{"formula": "Ni(100) with adsorbed O2 and no other surface species or termination layer", "case": "coverage 1.04 per nm², reacted: split into 2 × O (on Ni), 1 O-O bond opened", "xc": "rev-vdW-DF2", "remark": "the same calculation in r2SCAN+rVV10 missed its lab check; other products may be lower", "ΔE_ads, reactive, from the gas phase (exothermic < 0) [eV]": -5.58}
{"formula": "NH2 adsorbed on Si(100)-(2×1), with one Br on each dimer atom", "case": "coverage 0.85 per nm², reacted: its N on 2 Si, inserted into a surface bond, and in the surface 1 Si-Si bond opened", "xc": "rev-vdW-DF2//r²SCAN+rVV10", "remark": "not checked against measurements; electrons probably enter the slab's conduction band, so it's sensitive to the cell and method; other products may be lower", "ΔE_ads, reactive, from the gas phase (exothermic < 0) [eV]": -2.20}
{"formula": "H2O2 adsorbate on a clean In0.5Ga0.5As(110) substrate", "case": "coverage 0.69 per nm², reacted: split into OH (on As) and OH (on Ga), 1 O-O bond opened", "xc": "r²SCAN+rVV10", "remark": "this method missed its lab check; the alloy is an ordered stand-in; other products may be lower", "ΔE_ads, reactive, from the gas phase (exothermic < 0) [eV]": -3.74}